First-principles data

We ran LAK on the (110) surface of AlN in F-43m (9.3 Å film) and found that its ionisation energy is 5.9 eV. When AlN (P63mc) is measured, the ionisation energy is 9.5 eV (air-exposed epitaxial film, unchanged after sputter and anneal, synchrotron ARUPS).
We ran GGA-PBE on the (11-20) surface of wurtzite BN (7.7 Å thick layer) and found that its ionisation energy is 6.6 eV.
We ran GGA-PBE on a sheet of Bi2Sb3AsSe2Te7 (remark: doubtful) and found that its ionisation energy is 5.1 eV.
When the (110) surface of zinc-blende SnGe (H-passivated thin film, t = 4.3 Å) is calculated with GGA-PBE, the ionisation energy is 4.8 eV.